First-principles data

Calculations on InGaZnO4 (R3m) with As on 11.1% of the Ga sites (1.4×10²¹ cm⁻³) (crystal with Ga and Zn in separate layers, periodic array of neutral dopants, at the undoped r2SCAN lattice, site symmetry m, no spin-orbit coupling) with TASK on r2SCAN geometries (remark: not checked against measurements; another form is close in energy, and other methods may prefer it) yield an average energy of the As p-derived conduction-band level, referenced to the valence band maximum of 5.07 eV, a bottom of the As p level in the conduction band (above the valence band edge) of 4.88 eV, an E$_{top}$ of the As p conduction-band level, E − E$_{VBM}$ of 5.40 eV, a filling of the conduction-band As p level of 0.0 % and a share on As of the As p level in the conduction band of 36 %.